When MgSbSe2I [C2/m] is calculated with r²SCAN, the electron effective mass is 0.34 m0. When Cu2ZnSiS2Se2 [Fmm2] (at 12 GPa) is calculated with r²SCAN, the volume per atom is 17 Å³/atom.